First-principles data

[HSE06 on r2SCAN geometries] low-density a-InGaZnO4 (ρ = 5.24 g/cm³), In atom (with a share of the trapped electrons; neighbours O at 2.29, 2.41 and 2.50 Å; nearest metal Zn at 3.04 Å; 2.51 Å from the defect) at interstitial H (charge -1; as a hydroxyl; nearest metals In at 2.5 Å, In at 2.7 Å, Zn at 2.8 Å, In at 2.8 Å and In at 3.1 Å) (remark: such values missed their lab check, which had only other elements; a learned potential made the glass; metals trap two of the electrons, and in HSE06 such forms are almost never as stable as charge +1; includes a lasting rearrangement of the glass): quadrupole coupling C_Q of ¹¹⁵In = -190 MHz, field-gradient asymmetry η = 0.50